{"formula": "a-Ta2O5 (4.7 OH/nm²)", "case": "reaction O-H* + Ru(tmm)(CO)3 → O-Ru(CO)3(tmm·H)* (Ru(tmm)(CO)3 = tricarbonyl(trimethylenemethane)ruthenium) at a full inhibitor layer of (dimethylamino)trimethylsilane (bound by SiMe3(NMe2) + H* → SiC3H9* + C2H7N; 3.9 per nm²), 1.27 nm² supercell, gas pressure 10 Pa", "xc": "transition-state theory on HSE06-D3(BJ)//r2SCAN+rVV10", "remark": "not checked against measurements; a structure isn't fully relaxed; from a constrained structure, not a true saddle; one patch of a glass that a learned potential made; the final products' energy is unknown; the slab has a lower form; with estimated vibrations", "log10 of the site-normalised net rate (s⁻¹) at 150 °C, parallel reactions not considered": -70.8, "log10 of the site-normalised net rate (s⁻¹) at 250 °C, parallel reactions not considered": -57.4, "log10 of the site-normalised net rate (s⁻¹) at 350 °C, parallel reactions not considered": -48.3}
{"formula": "interstitial O in amorphous InGaZnO4", "case": "at a site where it rests at charge 0 as a peroxide ion, with O bonded to Ga at 2.05 Å, and O bonded to In at 2.15 Å, In at 2.21 Å, In at 2.65 Å, Fermi level at the conduction band minimum, against ½O2", "xc": "HISS", "remark": "a learned potential made the glass; not checked against measurements, and a related check on crystals missed; a single hole may be bound too weakly; one site in one model", "energy required to form the defect in charge state -1 [eV]": 0.24}
{"formula": "a shorted capacitor of wurtzite Al0.67Sc0.33N (0001) between Al(111) electrodes", "case": "6 cation planes thick, ordered alloy with zigzag chains of the rarer cation, fcc Al strained to fit the film, abrupt single-domain model", "xc": "r2SCAN+rVV10", "remark": "the same calculation in HSE06 missed its lab check; the film is so thin that its interfaces distort its middle; an electrode reconstructed", "Schottky barrier for electrons Φ_Bn (P away from the contact) [eV]": 0.92, "electron barrier height for polarization directed toward the interface [eV]": 1.13, "φ_Bp at the interface where P points from the electrode into the film [eV]": 2.34, "φ_Bp at the interface where P points from the film into the electrode [eV]": 2.14}
{"formula": "transition state of the gas-phase reaction Al(CH3CH(CH3)O)(CH3)2 + Si(OCH3)(OSiH3)3 → Al(CH3CH(CH3)O)(CH3O)(CH3) + Si(CH3)(OSiH3)3", "case": "singlet path; second reactant: a molecular model of a methoxy group; surface modeled: silica", "xc": "ωB97X-D3(BJ)", "absolute value of the imaginary frequency [cm^-1]": 58, "Al–Si bond length (additional bond between the reactants) [Å]": 2.84, "MBO(Al–Si) for the additional bond between reactants 1 and 2": 0.12, "overall charge on the first reactant's atoms by Hirshfeld (stockholder) partitioning [e]": 0.15}
{"formula": "gas-phase dissociative ionization e⁻ + BEtCl2 → BEtCl + Cl⁺ + 2 e⁻", "xc": "r2SCAN-D4//ωB97X-D3(BJ)", "remark": "not checked against measurements", "reaction threshold energy from thermochemistry at 0 K [eV]": 18.12}
{"formula": "interstitial O2 in amorphous In-Zn-O (In:Zn = 2:1)", "case": "at a site beside a void where it rests at charge 0 as a triplet O2 molecule, with O bonded to no metal, and O bonded to Zn at 2.27 Å, Zn at 2.45 Å", "xc": "HSE06", "remark": "a learned potential made the glass; not checked against measurements, and a related check on crystals missed; one site in one model", "U_eff [eV]": 0.04}
{"formula": "CuAl", "sg": "C2/m, no. 12", "case": "substitutional Al on the Cu sublattice paired with a single Cu vacancy, angle between the a and c axes of 125°", "xc": "PBEsol", "remark": "the same calculation in r2SCAN missed its lab check on diffusion in compounds", "effective formation energy at 300 °C and exact stoichiometry [eV]": 0.79}
{"formula": "α-cristobalite SiO2(101) with 4.9 F per nm²", "case": "ligand transfer F* + BBr3 → Br* + BFBr2, which hands Br to a top Si atom (originally bonded to 3 O and 1 F), 1.63 nm² cell", "xc": "transition-state theory on ωB97M-V//r2SCAN+rVV10 with a CCSD(T) cluster correction", "remark": "r2SCAN+rVV10 missed its lab check on barriers", "log10 of the rate of passing over the activation barrier in s⁻¹ per available site, gas reactant at 1 Torr, 150 °C": -14.7, "log10 of the rate of passing over the activation barrier in s⁻¹ per available site, gas reactant at 1 Torr, 250 °C": -11.8, "log10 of the rate of passing over the activation barrier in s⁻¹ per available site, gas reactant at 1 Torr, 350 °C": -9.8, "log10 k (k in s⁻¹) at 150 °C, starting from the adsorbed state": -7.0, "log10 k (k in s⁻¹) at 250 °C, starting from the adsorbed state": -3.4, "log10 k (k in s⁻¹) at 350 °C, starting from the adsorbed state": -1.0}
{"formula": "amorphous HfO2 with 6.7 OH per nm²", "case": "reaction O-H* + Ru(cymene)(chd) → O-Ru(chd)(cymene·H)* (Ru(cymene)(chd) = (1,3-cyclohexadiene)(p-cymene)ruthenium), 1.19 nm² cell", "xc": "r2SCAN+rVV10", "remark": "this method missed its lab check on barriers; a lower path may exist; one patch of a glass that a learned potential made", "activation barrier from the adsorbed state [eV]": 1.56, "transition-state level, with the zero of energy at the separated reactants [eV]": 0.12}
{"formula": "Zr-doped rutile TiO2 (5 Zr replacing Ti in 8 formula units)", "case": "one special quasirandom structure, stress-free, Imm2 symmetry, parent rutile axes with a ≤ b", "xc": "r2SCAN+rVV10", "remark": "not checked against measurements; undoped rutile TiO2 comes out much too soft; includes local shifts around the defects", "mean polar off-centring of titanium along the a axis [Å]": 0.116, "average b-axis polar displacement of titanium atoms [Å]": 0.116, "c component of the average Ti polar displacement [Å]": 0.000}
{"formula": "dissociation of SiCl2I2* into SiCl2I* and I* on Si-terminated hexagonal MoSi2(10-11)", "xc": "harmonic transition-state theory on rev-vdW-DF2", "remark": "this method missed its lab check on barriers; the surface itself rearranges", "log10(k_1/s⁻¹), forward step, T = 200 °C": 8.0, "log10(k_1/s⁻¹), forward step, T = 300 °C": 8.8, "log10(k_1/s⁻¹), forward step, T = 400 °C": 9.4, "log10 of the site-normalized backward rate constant in s⁻¹ at unit coverages, 300 °C": -3.2, "base-10 logarithm of the reactive sticking coefficient at 300 °C": -3.2}
{"formula": "aqueous cleavage of the Sn-O bond of Sn(OH)3-OIn(OH)2(H2O) (a cluster model of an oxide of In, Ga, Zn or Sn, such as IGZO or ITO) by HF with H3O⁺", "case": "3 more waters included explicitly, 1 mol dm⁻³ etchant with its components already associated, metal first takes up the new ligand", "xc": "PBE0-D3(BJ)/SMD//B3LYP-D4", "remark": "this method missed its lab check; the change with temperature is unreliable; the metal has fewer neighbors than in many solids, so may react far more easily than its film; the metal may hold too few waters; ωB97M-V's barriers on metals are below measured ones; forms with a further bridge, which can be much lower, were left out", "log₁₀(k_TST/s⁻¹) per bond (80 °C, [preassociated etchant] = 1 M)": 5.4}
{"formula": "SrHfO3 (perovskite, 8 f.u.) with Sr-for-Hf substitution (×1) and O vacancy (×1)", "case": "lowest-energy configuration found, zero stress, space group P1, pseudocubic axes with a ≤ b ≤ c", "xc": "LDA", "remark": "not checked against measurements", "unit-cell edge length a [Å]": 4.039, "unit-cell edge length b [Å]": 4.069, "c-axis length [Å]": 4.096, "volume per formula unit [Å^3]": 67.32, "mean interoctahedral B–X–B bond angle [°]": 154.0, "largest deviation of α, β or γ from 90° [°]": 0.7}
{"formula": "coherent epitaxial Ir film on Rh(100)", "xc": "PBEsol", "remark": "the same calculation in r2SCAN+rVV10 missed its lab check on wetting", "energy change per atom on transferring metal from its unstrained bulk to monolayer 1 (negative when it wets) [eV]": 0.21, "ΔE_f (ML 2) per atom vs. unstrained bulk metal [eV]": -0.01, "ΔE_f (ML 3) per atom vs. unstrained bulk metal [eV]": 0.02, "change in surface free energy from the first ML at 0 K, with the metal chemical potential set to the bulk metal [J m-2]": 0.48, "per-atom atomization energy of the first adsorbed monolayer, to free atoms and the bare substrate [eV]": 8.16, "energy per atom to bury the first monolayer beneath the top substrate layer [eV]": -0.29}
{"formula": "Ta (elemental tantalum)", "sg": "Im-3m, no. 229", "case": "substitutional Cd on the Ta site at the maximum of the generalized stacking fault energy (GSFE) curve for 1/2[1-11] slip on the (110) plane", "xc": "PBEsol on r2SCAN geometries", "remark": "not checked against measurements", "E_seg at the site nearest the fault plane, negative for binding [eV]": 0.025}
{"formula": "α-AlF3(01-12) with one extra AlF3 formula unit", "case": "ligand transfer F* + Sn(acac)2 → acac* + SnF(acac), which hands acac to the added Al atom (originally bonded to 5 F), simulation cell with a 1.92 nm² cross-section parallel to the surface", "xc": "r2SCAN+rVV10", "remark": "this method missed its lab check on barriers; a barrierless path may exist; a lower path may exist; the product has a lower form", "highest overall barrier between any state and a later state, with the desorption step counted [eV]": 1.62}
{"formula": "Pd_3 cluster on the clean GaN(10-10) surface", "case": "energetically preferred flat adsorption geometry", "xc": "r2SCAN+rVV10", "r_min(Pd-Pd) within the cluster [Å]": 2.58, "shortest bond length to surface N [Å]": 2.12, "net atomic charge summed over the cluster, Bader method [e]": 0.00, "m_s of the cluster (Hirshfeld, net) [μB]": 1.6, "metal–support adhesion energy of the whole cluster, with the free cluster held in its adsorbed shape (positive if bound) [eV]": 5.93}
{"formula": "reaction Rh(cod)* → Rh(cyclo[CH2CH2CHCHCH2CHCHCH])* + H* on Rh(111) precovered with 4.0 N per nm²", "case": "1.01 nm² cell, cod: 1,5-cyclooctadiene", "xc": "r2SCAN+rVV10//rev-vdW-DF2", "remark": "the same calculation in rev-vdW-DF2 missed its lab check on clean surfaces' barriers; the barrier may be too low, as DFT didn't follow the whole path; the slab's lower magnetic state isn't used", "barrier height from the adsorbed reactant to the transition state [eV]": 1.15, "E_a,rev (from separately adsorbed products) [eV]": 0.62, "transition-state energy relative to that on the clean surface, both referenced to the gas phase [eV]": -0.03}
{"formula": "a-Al2O3 (7.2 OH/nm²)", "case": "F atom (bonded to Al of the surface) of reacted XeF2 (split into Xe (with no bond to the surface) and 2 × F (on Al)), 0.90 nm⁻² coverage", "xc": "r2SCAN+rVV10", "remark": "one small patch, and a learned potential made the glass; the surface is metastable, as it has a lower form; other products may be lower", "r(F_ads–Al_surf) [Å]": 1.68, "perpendicular height above the outermost heavy atom of the adsorbate-free substrate [Å]": 0.8}
{"formula": "(2×2)-O_hcp/Ru(0001) at θ_O = 0.25", "case": "F atom (bonded to Mo; one of 3 alike) of intact adsorbed MoF6, 0.99 nm⁻² coverage", "xc": "RPBE ΔSCF on r2SCAN+rVV10 geometries", "remark": "its lab check passed, but had no case like this; partly dissociated, with a bond stretched by over 18%", "fluorine 1s electron binding energy below the Fermi level after calibration against a single experimental peak [eV]": 683.27}
{"formula": "isolated neutral Pd–Tl atom pair", "case": "lowest electronic state found, relative to the separated-atom limit", "xc": "scalar-relativistic PBE0", "remark": "not checked against measurements", "interaction energy ΔE_int at 0.4 Å [eV]": 8275.7, "interaction energy ΔE_int at 0.45 Å [eV]": 5774.1, "interaction energy ΔE_int at 0.5 Å [eV]": 4156.6, "interaction energy ΔE_int at 0.6 Å [eV]": 2311.1, "interaction energy ΔE_int at 0.7 Å [eV]": 1334.8, "interaction energy ΔE_int at 0.8 Å [eV]": 788.6}
{"formula": "oxygen vacancy (V_O) close to the interface between amorphous Al2O3 and amorphous InGaZnO4", "case": "0.6 Å into the amorphous Al2O3 from interface 1, total charge +2, reaction: H in the O vacancy + H on a nearby anion → the vacancy + H2", "xc": "r2SCAN", "remark": "one path at one site in one model; not checked against measurements", "energy barrier from the initial state to the transition state [eV]": 1.33, "reverse reaction barrier [eV]": 0.64, "ΔE = E_final − E_initial [eV]": 0.69}
{"formula": "amorphous oxide of In and Zn in the atomic ratio 1:5", "case": "Zn atom (bonded to 4 O; 2.61 Å from the defect) at interstitial H (charge -1; as H on metal; nearest metals Zn at 1.7 Å, Zn at 1.9 Å, Zn at 2.3 Å, Zn at 2.6 Å and Zn at 3.1 Å)", "xc": "HSE06 on r2SCAN geometries", "remark": "such values missed their lab check; a learned potential made the glass; usually not the lowest form at this charge", "⁶⁷Zn C_Q [MHz]": -26.6}
{"formula": "BaTiO3 perovskite (2 Y_Ba + 1 Ba vacancy per 8 f.u.)", "case": "lowest-energy config. found, stress = 0, SG P4mm, pseudocubic a ≤ b ≤ c", "xc": "PBEsol", "remark": "not checked against measurements; functionals give different forms of the perovskite cell", "unit-cell edge length a [Å]": 3.847, "unit-cell edge length b [Å]": 3.847, "c-axis length [Å]": 4.230, "volume per formula unit [Å^3]": 62.62, "mean interoctahedral B–X–B bond angle [°]": 159.5}
{"formula": "amorphous In-Ga-Zn oxide (In:Ga:Zn = 2:1:1)", "case": "O atom (bonded to 2 Ga and 2 Zn at 1.89 to 2.06 Å), defect-free, quenched sample 3", "xc": "HSE06 on r2SCAN geometries", "remark": "such values missed their lab check; a learned potential made the glass; the sign means little, as η is near 1", "C_Q(¹⁷O) [MHz]": -2.24}
{"formula": "amorphous In-Ga-Zn oxide (In:Ga:Zn = 2:1:2)", "case": "O atom (bonded to 1 Ga and 3 Zn; 3.37 Å from the defect) at an O vacancy (charge 0; the missing O was bonded to 1 In, 1 Ga and 2 Zn; nearest metals Zn at 1.6 Å, Ga at 1.8 Å, Zn at 1.8 Å, In at 2.9 Å and Zn at 3.4 Å)", "xc": "r2SCAN", "remark": "such values missed their lab check; a learned potential made the glass; the sign means little, as η is near 1", "C_Q(¹⁷O) [MHz]": -2.42, "asymmetry parameter of the nuclear quadrupole interaction": 0.90}
{"formula": "amorphous SiO2 on β-Ga2O3(001)", "case": "Si atom (bonded to 4 O at 1.60 to 1.68 Å; 0.4 Å into the amorphous SiO2 from the interface) in a stack", "xc": "r2SCAN ΔSCF on HSE06 geometries", "remark": "atoms' shifts narrowly missed their lab check; one small model of the interface; the frozen core made Si's shifts 12% too large in test molecules", "silicon 2p binding energy minus its average over the interior of the amorphous SiO2 layer [eV]": -0.44}
{"formula": "gaseous Ta(N(CH3)2)5", "xc": "PBE0-D3(BJ)", "minimum centre–ligand Ta–N bond length [Å]": 1.980, "maximum Ta-N bond length (center to ligand) [Å]": 2.039, "IAO charge on the central Ta [e]": 1.53, "Bader charge of the central Ta atom [e]": 2.69}
{"formula": "the aqueous cleavage of the Si-O bond of Si(CH3)-O at a corner of the cage Si4O6, whose other corners bear H (a cluster model of a low-k organosilicate) by HF2⁻", "case": "3 further explicit waters, etchant at 1 mol/L, associative path", "xc": "ωB97M-V/SMD//B3LYP-D4", "remark": "this method missed its lab check; the change with temperature is unreliable", "Gibbs energy of activation at 80 °C taken as the largest increase from the reactants or any preceding minimum [kJ mol⁻¹]": 55.6, "log₁₀(k_TST/s⁻¹) per bond (80 °C, [etchant] = 1 M)": 4.6}
{"formula": "4H-carborundum", "case": "C_{i} center, 4H polytype, charge -1, spin 1/2, about Cs symmetry, nucleus: C with 4 Si at 1.85 to 1.89 Å, 2.8 Å from the atom with the most spin, mean of 2 alike", "xc": "r2SCAN on HSE06 geometries", "Voronoi spin population of the atom [electrons]": 0.019}
{"formula": "isolated neutral Zr–La atom pair", "case": "putative electronic ground state", "xc": "scalar-relativistic r2SCAN", "highest occupied molecular orbital (HOMO) energy at r = 1.4 Å [eV]": -3.18, "highest occupied molecular orbital (HOMO) energy at r = 1.5 Å [eV]": -2.98, "highest occupied molecular orbital (HOMO) energy at r = 1.6 Å [eV]": -2.81, "highest occupied molecular orbital (HOMO) energy at r = 1.8 Å [eV]": -2.89, "highest occupied molecular orbital (HOMO) energy at r = 2 Å [eV]": -2.55, "highest occupied molecular orbital (HOMO) energy at r = 2.2 Å [eV]": -2.91}
{"formula": "a-Si3N4 slab terminated by NH2 (4.3 nm⁻²) and NH (4.3 nm⁻²)", "case": "reaction N-H* + HfCl4 → N-HfCl3* + HCl at a full inhibitor layer of methanesulfonic acid (bound by MeSO3H + NH2* → CH3SO3* + NH3; 3.4 per nm²), less one molecule per cell,, cell footprint 1.16 nm²", "xc": "HSE06-D3(BJ)//r2SCAN+rVV10", "remark": "not checked against measurements; its edge-sharing tetrahedra may be unusually reactive; one patch of a glass that a learned potential made; the slab has a lower form", "ΔE_rxn (separated reactants → adsorbed products) [eV]": -0.73, "ΔE_r for non-interacting reactants going to non-interacting products [eV]": -0.25}